DFT results

Within PBE, ScGaO₃ (R32, No. 155) (on the lattice of InGaO3) (remark: without LO-TO splitting) is found to have a top zone-centre optical mode of 576 cm^-1.